Compound; Space group; System; Theory; Remark; Result
monoclinic HfO2; P21/c; Li on Hf's site, net spin 0 μB at charge -1 and 1 μB at charge -2, in a metastable form at charge -2; DD-r2SCAN + one-dimensional multiphonon theory with HSE06 coupling; "one charge is never the lowest (negative U); the carrier changes its orbital on the way; one vibration describes it poorly; the host also self-traps holes; other routes probably dominate; such values missed their lab check badly, and real capture can be far faster"; hole capture cross section by direct multiphonon emission at 300 K for the defect in charge state -2 2.3e-19 cm²
Si; -; complex formed by C on a lattice site and Zn on a lattice site, net spin 2 μB at charge 0 and 1 μB at charge -1; DD-r2SCAN + one-dimensional multiphonon theory with HSE06 coupling; "the spin is unsure; from an extrapolated curve; other routes probably dominate; such values missed their lab check badly, and real capture can be far faster"; σn(T = 300 K) for direct multiphonon capture of an electron at a defect of charge 0 5.6e-23 cm²
beta-Si3N4; P63/m; Sb on N's site, on the N site with 3 Si neighbours at a mean 1.74 Å, net spin 1 μB at charge +3 and 0 μB at charge +2, in a metastable form at charge +2; DD-r2SCAN + one-dimensional multiphonon theory with HSE06 coupling; "it has rearranged away from the named sites; the repulsion is overstated; such values missed their lab check badly, and real capture can be far faster"; hole capture cross section by direct multiphonon emission at 300 K for the defect in charge state +2 4.9e-22 cm²
GaN; -; complex formed by a Ge substitutional on Ga and interstitial H, net spin 0 μB at charge +2 and 1 μB at charge +1, in a metastable form at charge +2; HISS + one-dimensional multiphonon theory with HSE06 coupling; "one charge is never the lowest (negative U); the pair isn't bound at some charges; from an extrapolated curve; such values missed their lab check badly, and real capture can be far faster"; σn(T = 300 K) for direct multiphonon capture of an electron at a defect of charge +2 4.3e-14 cm²
InGaZnO4; P2/m; Si on Ga's site next to a vacancy of O, with its cations ordered, on the O site with 1 Ga + 3 In neighbours at a mean 2.15 Å, net spin 1 μB at charge +2 and 0 μB at charge +1, in a metastable form at charge +1; r2SCAN + one-dimensional multiphonon theory with HSE06 coupling; "one charge is never the lowest (negative U); the pair isn't bound at some charges; other routes probably dominate; such values missed their lab check badly, and real capture can be far faster"; hole capture cross section by direct multiphonon emission at 300 K for the defect in charge state +1 7.7e-24 cm²
4H-SiC; P63mc; interstitial Pt, net spin 0 μB at charge 0 and 1 μB at charge -1; HSE06 + one-dimensional multiphonon theory; such values missed their lab check badly, and real capture can be far faster; "σn(T = 300 K) for direct multiphonon capture of an electron at a defect of charge 0 4.7e-15 cm²; σn(T = 150 K) for direct multiphonon capture of an electron at a defect of charge 0 2.9e-15 cm²; σn(T = 450 K) for direct multiphonon capture of an electron at a defect of charge 0 5.5e-15 cm²; direct multiphonon rate coefficient for electron capture at T = 300 K into the defect with initial charge q = 0 9.3e-08 cm³/s; Eσ for electron capture near 300 K, initial charge state q = 0 0.01 eV"
Ge; -; Rh on a lattice site, net spin 0 μB at charge +1 and 1 μB at charge 0; HSE06 + one-dimensional multiphonon theory; "the carrier changes its orbital on the way; from an extrapolated curve; such values missed their lab check badly, and real capture can be far faster"; "hole capture cross section by direct multiphonon emission at 300 K for the defect in charge state 0 3.3e-15 cm²; hole capture cross section by direct multiphonon emission at 150 K for the defect in charge state 0 1.7e-15 cm²; hole capture cross section by direct multiphonon emission at 450 K for the defect in charge state 0 3.6e-15 cm²; Cp (300 K, direct multiphonon capture, defect charge q = 0 before capture) 6.2e-08 cm³/s; local Arrhenius activation energy of the cross-section for capturing a hole at charge 0, near 300 K 0.01 eV"
α-quartz SiO2; -; N substitutional on O, net spin 2 μB at charge +1 and 1 μB at charge 0; HISS + one-dimensional multiphonon theory with HSE06 coupling; such values missed their lab check badly, and real capture can be far faster; hole capture cross section by direct multiphonon emission at 300 K for the defect in charge state 0 1.6e-15 cm²